[MACE-MPA-0 (machine-learned potential)] Ge₂O₈SiSn (Pmmn, #59): bulk modulus = 211 GPa
[DFT (r2SCAN)] Ga₂InN₃ (P3̄m1, #164): bulk modulus = 219 GPa